V-phase Sc<sub>2</sub>AlSi<sub>2</sub>, neutral Si on the Sc site, 30 atoms per supercell, pure elements as reference / DFT-PBEsol / ΔE<sub>f</sub> 3.52 eV
RbNa2TaSe4 (I-42m) / DFT-PBEsol / directionally averaged hole effective mass (harmonic mean) 1.016 m_0 / second-order elastic constant C<sub>11</sub> 39.77 GPa / second-order elastic constant C<sub>12</sub> 15.35 GPa / second-order elastic constant C<sub>13</sub> 11.48 GPa / second-order elastic constant C<sub>33</sub> 21.80 GPa